Ru₂NbO₆ in C2/m, No. 12 / DFT (r2SCAN) / formation energy -1.78 eV per atom
Cs₂Hf₉N₁₂ in P2₁/c, No. 14 / r2SCAN+rVV10 / formation energy -1.77 eV per atom
NiPtSi2 in Pmc21 / DFT (r2SCAN) / formation energy -0.58 eV per atom
half-Heusler ScNiSb / r2SCAN+rVV10 / formation energy -0.99 eV per atom
magnesium ultraphosphate in P1̄, No. 2 / r2SCAN+rVV10 / formation energy -2.42 eV per atom
Ag₇Hg₂ in P3̄m1, No. 164 / DFT (r2SCAN) / formation energy 0.04 eV per atom
Ga₃₈As₃₃ in P31m, No. 157 / r2SCAN+rVV10 / formation energy -0.34 eV per atom
Ba₂BiInO₆ in Fm3̄m, No. 225 / DFT (r2SCAN) / formation energy -2.14 eV per atom
NiZr₂Te₂ in R3̄m, No. 166 / DFT (r2SCAN) / formation energy -0.56 eV per atom
Sr5(AsO4)3Cl in P63/m / DFT (r2SCAN) / formation energy -2.57 eV per atom
yttrium chromate(V) in I4₁/amd, No. 141 / hybrid DFT (HSE06) / formation energy -2.59 eV per atom
Sr₂NiBON in P4/nmm, No. 129 / r2SCAN+rVV10 / formation energy -1.59 eV per atom
Er₄WN₄ in I4/m, No. 87 / DFT (r2SCAN) / formation energy -1.50 eV per atom
MoB4 in R-3m / DFT-LDA / formation energy -0.25 eV per atom
Sb2O3 in Pccn / DFT (r2SCAN) / formation energy -1.40 eV per atom; vs experiment: formation enthalpy = -692.45 kJ/mol (valentinite (orthorhombic), 298 K)
Ti₇TeO₁₆ in Cm, No. 8 / DFT (PBEsol) / formation energy -2.82 eV per atom
LiMnIrSb in F-43m / DFT (r2SCAN) / formation energy -0.45 eV per atom
RbNb₂W₁₃Bi₂ in P4/nmm, No. 129 / r2SCAN+rVV10 / formation energy 0.01 eV per atom
NaCdInI₂Br₂ in Pnma, No. 62 / DFT (r2SCAN) / formation energy -1.01 eV per atom
CaMgHf₂N₄ in R3̄m, No. 166 / DFT (r2SCAN) / formation energy -1.73 eV per atom
NiCuSb₂ in Pnnm, No. 58 / DFT (r2SCAN) / formation energy -0.10 eV per atom
KNa₂Ba₄AgTe₄F₄ in P4̄2m, No. 111 / r2SCAN+rVV10 / formation energy -2.42 eV per atom
Cu₃GaAl₁₀O₁₈ in C2/m, No. 12 / DFT (r2SCAN) / formation energy -2.79 eV per atom
Cu₃Mn₂TaO₆ in C2/m, No. 12 / r2SCAN+U+rVV10 / formation energy -1.78 eV per atom
NbSbO₅ in P2₁/c, No. 14 / DFT (PBEsol) / formation energy -2.02 eV per atom
wurtzite beryllium monoxide in P6₃mc, No. 186 / r2SCAN+U / formation energy -3.05 eV per atom; vs experiment: formation enthalpy = -610.9 kJ/mol (hexagonal, 293 K)
ScGa₃O₆ in Cm, No. 8 / DFT (r2SCAN) / formation energy -2.51 eV per atom
LiTiW₆Si₁₄N₂₈ in R3, No. 146 / r2SCAN+rVV10 / formation energy -1.18 eV per atom
Na3Al2H9 in P63/m / r2SCAN+rVV10 / formation energy -0.19 eV per atom
AgNb₃F₁₈ in R3̄, No. 148 / r2SCAN+rVV10 / formation energy -2.95 eV per atom
Be₂GaAlSbAsTe₂ in P2₁, No. 4 / r2SCAN+rVV10 / formation energy -0.39 eV per atom
RuTeSe in Pbca, No. 61 / DFT (r2SCAN) / formation energy -0.42 eV per atom